[AM05] trigonal AlGaNP(112̄0) (space group P3m1, no. 156), 6.9 Å thick (remark: doubtful: it includes the strain energy of another functional's geometry): γ_surf = 0.37 J m-2
[rev-vdW-DF2] hexagonal MoTiS₄ (space group P6̄m2, no. 187), neutral molybdenum on the sulfur site (next to 3 Mo), 24-atom simulation cell: electronic density of states near the Fermi level (within about 0.4 eV) = 0.515 states/eV per atom
[HSE06+D3(BJ)-ATM] tetragonal LaOCl (space group P4/nmm), (100) surface, 12.4 Å film: EA = 1.08 eV
[RPBE] trigonal AlGaN₂ (space group P3m1, no. 156), substitutional germanium impurity at the gallium site (site 2 of 2), 1 out of 8 (remark: doubtful: it includes the strain energy of another functional's geometry): energy of substitution = 2.69 eV
[PET-OMat-S (machine-learned potential)] orthorhombic NiFeB₂(010) (space group Pmc2₁, no. 26), 11.7 Å thick: γ_surf = 2.31 J m-2
[DFT (PBEsol)] orthorhombic TaTi(100) (space group Cmmm, no. 65), 6.5 Å thick: electron work function = 3.59 eV
[DFT (PBE)] orthorhombic NiZrGe₂ (space group Pmn2₁, no. 31): cell parameter a = 3.944 Å, b-axis length = 6.080 Å, c lattice constant = 5.504 Å, calculated density = 7.427 g/cm3, average nearest-neighbor distance = 2.505 Å, smallest interatomic separation = 2.430 Å
[DFT (PBEsol)] Al₂CuAg, (110)-oriented film, film thickness ~8 Å: electron work function = 4.41 eV
[MACE-MPA-0+D3(BJ) (machine-learned potential)] Si2CO2 (space group I-4m2), sheet, 2 layers: cleavage energy = 0.37 J m-2
[DFT (PBEsol)] monoclinic AlScO₃(100) (space group C2/m, no. 12), 12.3 Å thick: γ_surf = 0.61 J m-2
[DFT (PBEsol)] trigonal Mo₂Nb(101̄0) (space group P3̄m1, no. 164), 13.1 Å thick (remark: doubtful: the cells may differ in a second way, such as a distortion that only some of them made, so their differences needn't come from the stated change): electron work function = 4.33 eV
[DFT (PBEsol)] tetragonal CuAgTi₄(110) (space group P4/mmm, no. 123), 4.1 Å thick: average nearest-neighbor distance = 2.566 Å, film thickness (nucleus to nucleus) = 1.947 Å, smallest interatomic separation = 2.469 Å
[DFT (r2SCAN)] HfCo2 (space group Fd-3m) (remark: doubtful): DOS spin polarization near EF = -23.59 %, largest local spin magnetic moment μ_spin = 1.268 Bohr magnetons
[DFT (PBEsol)] perovskite SnBaO₃, substitutional potassium impurity at the barium site, 1 out of 7: energy of substitution = 4.36 eV
[DFT (PBEsol)] tetragonal Cu₂CeGe₂ (space group I4/mmm, no. 139): largest local spin magnetic moment μ_spin = 0.557 Bohr magnetons [experiment: ordered moment 0.74 μB (ThCr2Si2 type, for Ce)]
[DFT (PBEsol)] Hf2NbMoN4 (space group P-6m2), neutral Mo-on-Hf antisite, 32-atom cell: electronic density of states near the Fermi level (within about 0.4 eV) = 0.395 states/eV per atom
[DFT (PBE)] RhPtO4 (space group Cmmm), (010) surface, 6.5 Å film: average nearest-neighbor distance = 1.979 Å, film thickness (nucleus to nucleus) = 5.803 Å, smallest interatomic separation = 1.938 Å
[DFT (r2SCAN)] monoclinic NiCoGeSi (space group P2₁, no. 4): computed bandgap energy = 0.00 eV
[DFT (PBEsol)] tetragonal In₈Cu₂AuAg (space group P422, no. 89): formation energy per atom = -0.08 eV/atom
[DFT (PBEsol)] orthorhombic WGeSi (space group Cmcm, no. 63): V/N = 14.2 Å3/atom
[DFT (PBEsol)] tetragonal TiGeO₄(001) (space group I4₁/a, no. 88), 7.7 Å thick: average nearest-neighbor distance = 1.815 Å, film thickness (nucleus to nucleus) = 6.868 Å, smallest interatomic separation = 1.779 Å
[PBE+D3(BJ)] rhombohedral Al₃GaZnMgO₈ (space group R3m, no. 160): formation energy per atom = -2.67 eV/atom
[r2SCAN+D3(BJ)-ATM] InGaTe2 (space group P63mc), sheet, 3 layers: cleavage energy = 0.21 J m-2
[DFT (r2SCAN)] IrO2 (space group Pa-3), (110) surface, 8.6 Å film: electronic density of states near the Fermi level (within about 0.2 eV) = 0.648 states/eV per atom